Calculated properties

Within HSEsol, a neutral O monovacancy (next to 1 Mn, 1 Sb and 1 Sn) in Sn$_2$MnSbO$_8$ (Cmmm) (supercell size: 24 atoms) is found to have a total magnetic moment per cell of 8 μB and a largest on-site spin moment of 3.761 μB.
Within r2SCAN, Pt$_3$NiPd$_2$Si$_4$ (Amm2) is found to have a computed bandgap energy of 0.00 eV.
Cu3NiAl6 (Amm2) was studied in r²SCAN+rVV10 (remark: doubtful: it includes the strain energy of another functional's geometry), where its ΔE$_{mix}$ vs. I4/mmm Ni$_2$Al$_3$ and I4/mmm Cu$_2$Al$_3$ equals 16.62 meV/atom.
A neutral Te vacancy (next to 2 Ca and 4 La) in CaLa3Te4 (Cmmm) (32-atom cell) was studied in LDA, where its electronic DOS in a window of about ±0.4 eV centered on the Fermi energy equals 0.534 states/eV per atom.
D03 PrMg$_3$ was studied in PBEsol+SOC (remark: doubtful), where its electronic DOS in a window of about ±0.2 eV centered on the Fermi energy equals 1.827 states/eV per atom.
Within TASK, a neutral N monovacancy (site 4 of 4) in Al$_2$InN$_3$ (R3) (supercell size: 24 atoms) is found to have a computed largest gap near E$_F$ of 2.575 eV and a computed E$_{gap}$ (HOMO-LUMO) of 0.000 eV.
Within r²SCAN+SOC, AgPdSc (Cmcm) is found to have an electronic DOS in a window of about ±0.4 eV centered on the Fermi energy of 0.456 states/eV per atom.
Within rev-vdW-DF2, a (110) film of CoIr$_2$ (slab thickness ca. 9 Å, Miller indices {100} in the underlying cubic lattice, Rh substitution at the outermost Co positions) is found to have an electronic DOS in a window of about ±0.2 eV centered on the Fermi energy of 1.302 states/eV per atom, a spin polarization near the Fermi level of -2.78 % and a largest on-site spin moment of 0.947 μB.